We ran GGA-PBEsol on the band of the O-H stretch of OH bonded to Ru and Si (one mode per cell) at the reacting site after the step O-Ru(C5H5)* + HCOOH → O-Ru(O2CH)* + CpH (earlier: RuCp2 binds at O-H and loses Cp as CpH) on α-cristobalite SiO$_{2}$(101) surface with 4.9 single silanol groups per nm² (slab model with a cell area of 1.6 nm²) (remark: such values missed their lab check in r2SCAN+rVV10; the product may have lower forms) and found that its harmonic wavenumber is 3659 cm-1.